Calculated properties

Task: estimate the r²SCAN on r²SCAN+rVV10 geometries result for one Kr atom in B- and P-doped silica glass with B:P:Si = 3:2:14 (simulated as Si28B6P4O75) (at one supercell's bottleneck, ringed by 5 Si, 2 B and 7 O atoms and centred 2.01 Å from the nearest atom of the empty host, with a closest Kr–O contact of 2.63 Å) (remark: not checked against measurements; the glass is a bond-switching model; bonds of the glass change; counted from a lower form of the glass).
Answer: percolation barrier for permeation through the glass, measured from the free gas 2.51 eV and diffusion barrier (highest point on the lowest-barrier path through the glass, relative to the lowest-energy site) 2.46 eV

Task: estimate the HSE06 on r²SCAN geometries result for an O atom (bonded to 1 In, 1 Ga and 1 Zn; 3.31 Å from the defect) at interstitial H (charge -1; as a hydroxyl; nearest metals Zn at 2.4 Å, In at 2.6 Å, In at 2.6 Å, Zn at 2.8 Å and In at 3.2 Å) in amorphous InGaZnO4 (remark: such values missed their lab check; a learned potential made the glass; it may ionize in a larger cell; metals trap two of the electrons, and in HSE06 such forms are almost never as stable as charge +1; includes a lasting rearrangement of the glass).
Answer: ¹⁷O C_Q -4.21 MHz

Q: What does ωB97M-V/SMD//B3LYP-D4 give for hydrolytic cleavage of the silicon–oxygen bond of the SiO2 model compound Si(OSiH3)2F-OSiH3 facilitated by aqueous H2SO4 (3 more waters included explicitly, 1 mol dm⁻³ etchant with its components already associated, proceeds associatively) (remark: this method missed its lab check)?
A: The ΔG(separated reactants → reactant complex) at 25 °C is 31.3 kJ mol⁻¹, the Gibbs free energy of the first transition state (Si-O bond formation) relative to the separated reactants at 25 °C is 63.2 kJ mol⁻¹, the Gibbs energy change from the separated reactants to the first intermediate (adduct) at 25 °C is 57.9 kJ mol⁻¹, the Gibbs energy ΔG at 25 °C of transition state 2 (2 hydrogen transfers) referenced to infinitely separated reactants is 75.2 kJ mol⁻¹, the relative Gibbs energy of the adduct INT2 (25 °C, separated reactants as zero) is 65.5 kJ mol⁻¹ and the G_rel of the 3rd TS (Si-O bond-breaking step, T = 25 °C, zero at isolated reactants) is 67.6 kJ mol⁻¹.

Task: estimate the DFT-r2SCAN result for an In atom (bonded to 5 O; 3.41 Å from the defect) at interstitial H (charge -1; as H on metal; nearest metals Ga at 1.7 Å, In at 1.9 Å, Zn at 2.2 Å, Ga at 3.0 Å and In at 3.4 Å) in amorphous In-Ga-Zn oxide (In:Ga:Zn = 3:1:2) (remark: not checked against measurements; a learned potential made the glass; the structure isn't a minimum in HSE06; usually not the lowest form at this charge; without the cell's charged background, about 0.2 eV higher per unit of positive charge; with the core hole its sign may differ).
Answer: initial-state In 1s core-level binding energy shift relative to the In average in the defect-free film 0.18 eV and In 1s BE shift (initial state only, same atom, defective minus pristine) -0.01 eV

Q: What does r²SCAN+rVV10 + harmonic transition-state theory on rescaled r²SCAN geometries and vibrations give for S migration by the interstitial mechanism in Pd (space group Fm-3m) (remark: not checked against measurements; run without spin, though r2SCAN would give the crystal moments; most of the impurity would be trapped at vacancies, so a measured diffusivity would be lower)?
A: The base-10 logarithm of the diffusivity D (m²/s) at 100 °C is -21.4, the base-10 logarithm of the diffusivity D (m²/s) at 400 °C is -14.6, the base-10 logarithm of the diffusivity D (m²/s) at 800 °C is -11.4, the activation energy for diffusion from the Arrhenius slope at 400 °C is 1.13 eV and the log₁₀[D₀/(m² s⁻¹)] at 400 °C is -6.1.

Q: What does r²SCAN+rVV10 give for an As_2O≡Ga• centre near the interface of Al2O3 on Ga-terminated GaAs(001) (0.8 Å into the GaAs from interface 1, the upper cation-terminated (001) face of GaAs against Al2O3, total charge 0, reaction: Ga• + H2 → Ga-H + H) (remark: one path at one site in one model; the released atom ends up bonded, not free; the H2 is bound to the site; not checked against measurements)?
A: The initial-state energy on the reaction path, measured from the bare neutral dangling bond and isolated H2 is 0.35 eV, the ΔETS vs. DB⁰ + H2(g) is 1.02 eV, the relative energy of the final state (zero: separated neutral dangling bond and H2 gas molecule) is 0.24 eV and the ΔE_rxn (separated reactants → separated products) is 1.45 eV.

Q: What does HSE06 ΔSCF on r²SCAN geometries give for a gallium antisite on the arsenic site in GaAs (charge -2, atom: As with 4 Ga at 2.43 to 2.49 Å, 4.0 Å from the defect) (remark: such values missed their lab check; one k-point can split like atoms by about 0.3 eV)?
A: The As 3d binding energy shift with respect to the pristine bulk is -0.57 eV.

Task: estimate the transition-state theory on rev-vdW-DF2//r²SCAN+rVV10 result for the reaction Si-H* + Hf(NEtMe)4 → Si-Hf(NEtMe)3* + HNEtMe (Hf(NEtMe)4 = tetrakis(ethylmethylamido)hafnium) on H-passivated Si(100)-2×1 with each dimer atom bonded to one H (in-plane cell area 1.18 nm², pressure of the gas 10 Pa) (remark: this method missed its lab check on sticking probabilities; crowded by its periodic images).
Answer: Arrhenius Ea of the reaction from the adsorbed state at 250 °C 0.53 eV, base-10 logarithm of the unimolecular rate constant from the adsorbed state in s⁻¹ at 250 °C 7.7 and log10 of the reactive sticking probability at 250 °C -7.6

Q: What does r²SCAN+rVV10 give for wurtzite Zn0.67Mg0.33O doped with Al (8.33% of cation sites), charge-compensated by cation vacancies (4.17% of cation sites) (zero stress, one Zn26Mg16Al4O48 special quasirandom structure (SQS), single-domain) (remark: not checked against measurements)?
A: The piezoelectric constant e33 is 1.77 C m⁻², the piezoelectric constant e31 is -0.63 C m⁻², the piezoelectric constant e15 is -0.45 C m⁻² and the effective piezoelectric stress coefficient e31,f of a clamped film is -1.84 C m⁻².

Task: estimate the DFT-HSE06 result for Cu on Si's site in zinc-blende SiGe (space group F-43m) (an ordered alloy, charge -2, spin 1/2, about Cs symmetry).
Answer: net unpaired spin on all copper atoms combined 0.21 electrons, net unpaired spin on all germanium atoms combined 0.51 electrons and net unpaired spin on all silicon atoms combined 0.28 electrons

Task: estimate the r²SCAN+rVV10 result for the reaction Hf(NMe2)4 → C8H23HfN4* + H* (by C-H scission; Hf(NMe2)4 = tetrakis(dimethylamido)hafnium) at a full inhibitor layer of methanethiol (bound by MeSH → CH3S* + ½ H2; 8.1 per nm²) on clean W(110) (1.48 nm² surface unit cell).
Answer: partial charge of the reacting W atom at the transition state from Bader analysis 0.25 e, partial charge of the reacting C atom at the transition state from Bader analysis 0.46 e and partial charge of the reacting H atom at the transition state from Bader analysis -0.29 e

Q: What does DFT-r2SCAN give for interstitial O in IrSi (space group Pnma) (most stable site, O next to 1 Si and 3 Ir)?
A: The net Bader charge of oxygen is -1.28 e and the O Bader volume is 9.4 Å3.

Task: estimate the DD-RSH-CAM result for tungsten replacing aluminum in B3 AlP.
Answer: closest tungsten–phosphorus distance, charge state +2 2.33 Å, displacement of W from the lattice site in charge state +2 0.06 Å, closest tungsten–phosphorus distance, charge state +1 2.37 Å, displacement of W from the lattice site in charge state +1 0.05 Å, closest tungsten–phosphorus distance, charge state 0 2.39 Å and displacement of W from the lattice site in charge state 0 0.05 Å

Q: What does r²SCAN+rVV10 give for an unsupported 6-cation-layer slab model of the brookite TiO2 (100) surface (HF adsorbed on both surfaces at 3 per 28 Å² each, indexed to lattice parameters 9.2, 5.4 and 5.1 Å) (remark: not checked against measurements)?
A: The ECoN in cation layer 1 from the surface (mean of both sides) is 5.6, the ECoN in cation layer 2 from the surface (mean of both sides) is 5.8 and the ECoN in cation layer 3 from the surface (mean of both sides) is 5.8.

Q: What does scalar-relativistic MP2 give for an isolated system of one neutral magnesium atom and one neutral scandium atom (lowest-energy electronic solution found, vs. two non-interacting atoms) (remark: not checked against measurements)?
A: The pair potential V(r) at r = 0.15 Å is 9024.5 eV, the pair potential V(r) at r = 0.2 Å is 5181.1 eV, the pair potential V(r) at r = 0.25 Å is 3248.7 eV, the pair potential V(r) at r = 0.3 Å is 2199.7 eV, the pair potential V(r) at r = 0.35 Å is 1579.5 eV and the pair potential V(r) at r = 0.4 Å is 1133.3 eV.

Task: estimate the ωB97M-V/SMD//B3LYP-D4 result for aqueous Si(OSiH3)3-Cl (before any attack on the bond shown by the dash).
Answer: WBI of the Si–Cl bond to the leaving group 0.84, charge of the central Si in Knizia's intrinsic atomic orbital scheme 1.79 e, IAO charge q(Cl) of the leaving atom -0.37 e, HOMO energy -11.166 eV and energy of the lowest unoccupied molecular orbital (which may be diffuse) 0.632 eV